- HgAl2S4 (Fd-3m), (100) surface: DFT (r2SCAN) surface energy per unit area 0.5 J m-2
- rhombohedral Rb6Au2Se (10-17) surface (R-3m, No. 166): r2SCAN+rVV10 (remark: perhaps lowered by a distortion) surface energy per unit area 0.1 J m-2